compound & symmetry & system & functional & remark & result & observed \\
\hline
isolated slab with 6 metal-atom layers built from bulk ferroelectric Pca21 Hf$_{0.5}$Zr$_{0.5}$O$_{2}$ in the (010) orientation & - & c-axis polarization, plane-by-plane Hf/Zr alternation, top and bottom each with 1 × (2 Cl in place of one O) per 27 Å² cell & r2SCAN+rVV10 & not checked against measurements & in-plane surface stress τ in the direction of the 5.06 Å cell vector (positive in tension) -4.16 N/m; surface stress perpendicular to the 5.06 Å cell edge (tensile positive) -1.78 N/m; magnitude of the surface shear stress along the 5.06 Å cell edge 1.50 N/m & - \\
wz-AlN & - & uniform switching path through layered-hexagonal, (0001) film, ε$_{biax}$ = -3% & r2SCAN+rVV10 & not checked against measurements & ferroelectric switching barrier 707.7 meV per formula unit & - \\
gaseous CHFClI⁺ & - & doublet, cation of: chlorofluoroiodomethane & ωB97X-D3(BJ) & - & ZPVE 0.561 eV; lowest harmonic vibrational frequency 150 cm^-1; highest ν$_{harm}$ 3186 cm^-1 & - \\
bare copper(111) & - & reaction Hf(NMe2)4 → Hf(NMe2)3* + NMe2* (Hf(NMe2)4 = tetrakis(dimethylamido)hafnium) at a full inhibitor layer of ethanol (bound by EtOH → C2H5O* + ½ H2; 4.7 per nm²), surface cell area 1.48 nm², p = 10 Pa & transition-state theory on optB88-vdW//r2SCAN+rVV10 & not checked against measurements; a product has no bond to the surface, and might desorb; from a constrained structure, not a true saddle; includes a rearrangement of the surface; the inhibitors move aside, over an unknown barrier; the product can fall back, so it assumes a further step that takes 1 s; with estimated vibrations & log₁₀ of the net reaction rate per surface site (s⁻¹) at 150 °C, side reactions ignored -10.8; log₁₀ of the net reaction rate per surface site (s⁻¹) at 250 °C, side reactions ignored -9.8; log₁₀ of the net reaction rate per surface site (s⁻¹) at 350 °C, side reactions ignored -10.6 & - \\
low-density amorphous InGaZnO$_{4}$ (5.53 g/cm³) & - & Ga atom (neighbours O at 1.80, 1.81 and 1.82 Å; nearest metal Zn at 2.96 Å; 1.92 Å from the defect) at an O vacancy (charge +1; the missing O was bonded to 2 In, 1 Ga and 1 Zn; nearest metals Zn at 1.7 Å, Ga at 1.9 Å, In at 2.3 Å, In at 2.7 Å and Zn at 3.8 Å) & r2SCAN & not checked against measurements; a learned potential made the glass; this method's Ga and In couplings were 30 to 70% too small in two measured radicals; the isotropic part lacks core polarization; this form is never the stable one in HSE06 & isotropic hyperfine parameter for ⁶⁹Ga 159 MHz; smallest-magnitude ⁶⁹Ga A-tensor principal value 131 MHz; intermediate-magnitude ⁶⁹Ga A-tensor principal component 132 MHz; ⁶⁹Ga hyperfine tensor eigenvalue of greatest magnitude 214 MHz & - \\
non-crystalline SiO$_{2}$ with 4.1 surface OH groups per square nanometer & - & reaction C5H13O2Si* + H2O → C5H14O3Si + H* at a full inhibitor layer of trimethoxy(propyl)silane (bound by Si(nPr)(OMe)3 + H* → SiC5H13O2* + CH4O; 2.8 per nm²), surface cell area 1.45 nm², p = 10 Pa & transition-state theory on HSE06-D3(BJ)//r2SCAN+rVV10 & r2SCAN+rVV10 missed its lab check on layers' densities and losses; one patch of a glass that a learned potential made; the loss may only thin the layer; the slab has a lower form & log₁₀ of the net reaction rate per surface site (s⁻¹) at 150 °C, side reactions ignored -12.5; log₁₀ of the net reaction rate per surface site (s⁻¹) at 250 °C, side reactions ignored -10.1; log₁₀ of the net reaction rate per surface site (s⁻¹) at 350 °C, side reactions ignored -8.5; log₁₀ of the net reaction rate per surface site (s⁻¹) at 450 °C, side reactions ignored -7.3 & - \\
amorphous Si$_{3}$N$_{4}$ with NH$_{2}$ and NH surface densities of 4.3 and 4.3 nm⁻², respectively & - & O atom (in C9H10O2Ru; bonded to C, and to Si of the surface) of reacted RuCpEt(CO)2 (inserted into a surface Si-N bond), adsorbate coverage of 0.86 per nm² & r2SCAN ΔSCF on r2SCAN+rVV10 geometries & not checked against measurements; one small patch, and a learned potential made the glass; the surface is metastable, as it has a lower form; other products may be lower & core-level O 1s binding-energy shift (relative to O bonded to C in gaseous RuCpEt(CO)2) -2.78 eV; initial-state part of the O 1s shift (relative to O bonded to C in gaseous RuCpEt(CO)2) -1.77 eV; final-state (screening) part of the O 1s shift (relative to O bonded to C in gaseous RuCpEt(CO)2) -1.01 eV & - \\
Br2 adsorbed on bare Co(0001) & - & coverage 1.19 per nm², reacted: split into 2 × Br (on Co), 1 Br-Br bond opened & vdW-DF2 & the same calculation in r2SCAN+rVV10 missed its lab check & E$_{ads}$ for reactive adsorption from the gas phase (negative if exothermic) -3.64 eV & - \\
AlHI$_{2}$(a) → AlHI(a) + I(a) on Al$_{3}$Sc(111)-Al/Sc & - & - & harmonic transition-state theory on rev-vdW-DF2 & this method missed its lab check on barriers & decadic logarithm of the forward rate coefficient in s⁻¹ at 200 °C 11.1; decadic logarithm of the forward rate coefficient in s⁻¹ at 300 °C 11.3; decadic logarithm of the forward rate coefficient in s⁻¹ at 400 °C 11.5; log10 of the reverse rate constant in s⁻¹ at 300 °C, per site at unit coverages 10.1; reactive sticking coefficient at 300 °C (log10) 0.0 & - \\
hydroxylated monoclinic HfO$_{2}$($\bar{1}$11) surface (2.3 terminal OH/nm², 2.3 bridging OH/nm²) & - & O atom (bonded to C and Si; one of 2 alike) of intact adsorbed Si(OEt)4, adsorbate coverage of 0.76 per nm² & r2SCAN+rVV10 & - & length of the O–C bond 1.41 Å; length of the O–Si bond 1.70 Å; height z (z = 0 at the top heavy atom of the adsorbate-free surface) 2.2 Å & - \\
PtSi & Pnma & (201) surface, outer planes as cut: Pt/Si/Pt/Si at depths of 0.0/0.1/0.3/0.6 Å, axes: 5.7 × 3.6 × 6.0 Å & RPBE//rev-vdW-DF2 & not checked against measurements & E$_{vac}$ − E$_{F}$ 4.9 eV & PtSi (Pnma): work function = 5.4 eV (approximate mid-value of reported values) \\
amorphous In-Ga-Zn oxide (In:Ga:Zn = 1:3:6) & - & Zn atom (with a share of the trapped electrons; neighbours O at 2.02, 2.05 and 2.07 Å; nearest metal Zn at 2.51 Å; 5.13 Å from the defect) at interstitial H (charge -1; as a hydroxyl; nearest metals Zn at 2.5 Å, Zn at 2.6 Å, Zn at 2.7 Å, Ga at 2.8 Å and Ga at 2.8 Å) & r2SCAN & a learned potential made the glass; metals trap two of the electrons, and in HSE06 such forms are almost never as stable as charge +1 & Δn$_{s}$ in the atomic sphere relative to the same atom without the defect 0.07 & - \\
Ga$_{2}$O$_{3}$ with an amorphous structure & - & O atom (bonded to 3 Ga; 3.75 Å from the defect) at interstitial H (charge -1; as a hydroxyl; nearest metals Ga at 2.5 Å, Ga at 2.5 Å, Ga at 2.6 Å, Ga at 2.7 Å and Ga at 2.7 Å) & r2SCAN & such values missed their lab check; a learned potential made the glass; metals trap two of the electrons, and in HSE06 such forms are almost never as stable as charge +1; includes a lasting rearrangement of the glass & ¹⁷O C_Q 5.97 MHz; electric field gradient asymmetry parameter 0.24 & - \\
SiH$_{3}$F* → SiH$_{3}$* + F* on the Mo/Si-terminated (110) surface of tetragonal MoSi$_{2}$ & - & - & optB88-vdW//rev-vdW-DF2 & not checked against measurements & ΔE of reaction with adsorbates at infinite separation 0.29 eV & - \\
removal of one bromine atom from an isolated PtOBr$_{2}$ molecule to leave PtOBr & - & - & ωB97M-V//ωB97X-D3(BJ) & not checked against measurements; includes a large, rough spin-orbit shift; a ground state's spin is unsure; spin-contaminated & BDE(0 K) 1.62 eV & - \\
F on O's site in amorphous In-Ga-Zn oxide (In:Ga:Zn = 1:3:2) & - & charge +1, as a fluoride ion, with F bonded to Ga at 1.93 Å, In at 2.19 Å & r2SCAN & a learned potential made the glass & highest harmonic frequency from a partial Hessian of the defect atoms only 405 cm^-1; q$_{Bader}$ of that F -0.79 e & - \\